Computed values

formula  space group  case  measured  theory  result
ordered Ba$_{0.5}$Sr$_{0.5}$TiO$_{3}$  P4/mmm, #123  -  Ba0.5Sr0.5TiO3 (alloy, Pm-3m): optical gap = 3.05 eV (film, spin-coated at 5500 rpm on Si(100), annealed 850 C, reflectance Tauc plot)  DFT-HSE06  calculated E$_{gap}$ 3.30 eV
BeN$_{4}$Si$_{2}$Zn  Pc, #7  no spin  -  DFT-r2SCAN  formation energy per atom -1.15 eV/atom